Calculated properties

Crystal & Symmetry & System & Functional & Density of states within about 0.4 eV of the Fermi energy [states/eV per atom] \\
\hline
Sr$_{3}$Cu$_{2}$Ga$_{7}$ & #12 & substitutional Ni impurity at the Cu site, 1-in-6 replacement & PBEsol & 0.409 \\